DFT results

CsBeF3 in Cmc21 by an optimally tuned hybrid (PBE-based) → tuned SR EXX fraction 46.5 %, ⟨r²⟩ − ⟨r⟩² of the Wannier function used for tuning 1.12 Å²
hexagonal diyttrium dioxide sulfide in P-3m1 by an optimally tuned hybrid (PBE-based) → tuned SR EXX fraction 33.2 %, ⟨r²⟩ − ⟨r⟩² of the Wannier function used for tuning 2.15 Å²
Ba2TeF2 in I4/mmm by an optimally tuned hybrid (PBE-based) → tuned SR EXX fraction 36.9 %, ⟨r²⟩ − ⟨r⟩² of the Wannier function used for tuning 4.40 Å²
Rb2TeS2 in Imm2 by an optimally tuned hybrid (PBE-based) → tuned SR EXX fraction 31.0 %, ⟨r²⟩ − ⟨r⟩² of the Wannier function used for tuning 4.37 Å²
Al2SbAsO6 in R3 by an optimally tuned hybrid (PBE-based) → tuned SR EXX fraction 28.7 %, ⟨r²⟩ − ⟨r⟩² of the Wannier function used for tuning 0.92 Å²
anti-CdCl2-type dicesium oxide by an optimally tuned hybrid (PBE-based) → tuned SR EXX fraction 14.7 %, ⟨r²⟩ − ⟨r⟩² of the Wannier function used for tuning 2.45 Å²
CsMgI3 (cesium magnesium triiodide) in Pm-3m by an optimally tuned hybrid (PBE-based) → tuned SR EXX fraction 46.3 %, ⟨r²⟩ − ⟨r⟩² of the Wannier function used for tuning 2.58 Å²
spinel Lu2MgSe4 by an optimally tuned hybrid (PBE-based) → tuned SR EXX fraction 37.6 %, ⟨r²⟩ − ⟨r⟩² of the Wannier function used for tuning 2.46 Å²
Ba3ZnTa2O9 (barium zinc tantalum oxide) in P-3m1 by an optimally tuned hybrid (PBE-based) → tuned SR EXX fraction 23.4 %, ⟨r²⟩ − ⟨r⟩² of the Wannier function used for tuning 1.54 Å²
Hg2AuTe2F in P21 by an optimally tuned hybrid (PBE-based) → tuned SR EXX fraction 29.4 %, ⟨r²⟩ − ⟨r⟩² of the Wannier function used for tuning 4.21 Å²
cubic caesium silver indium chloride by an optimally tuned hybrid (PBE-based) → tuned SR EXX fraction 41.5 %, ⟨r²⟩ − ⟨r⟩² of the Wannier function used for tuning 1.61 Å²
K2Sn2O3 in I213 by an optimally tuned hybrid (PBE-based) → tuned SR EXX fraction 44.3 %, ⟨r²⟩ − ⟨r⟩² of the Wannier function used for tuning 1.87 Å²
Ca2MgMoO6 in P21/c by an optimally tuned hybrid (PBE-based) → tuned SR EXX fraction 23.1 %, ⟨r²⟩ − ⟨r⟩² of the Wannier function used for tuning 1.19 Å²
yellow thallium monoiodide by an optimally tuned hybrid (PBE-based) → tuned SR EXX fraction 36.2 %, ⟨r²⟩ − ⟨r⟩² of the Wannier function used for tuning 4.89 Å²
perovskite potassium metatantalate by an optimally tuned hybrid (PBE-based) → tuned SR EXX fraction 24.2 %, ⟨r²⟩ − ⟨r⟩² of the Wannier function used for tuning 1.22 Å²
BiAuBr6 in C2/c by an optimally tuned hybrid (PBE-based) → tuned SR EXX fraction 35.6 %, ⟨r²⟩ − ⟨r⟩² of the Wannier function used for tuning 1.96 Å²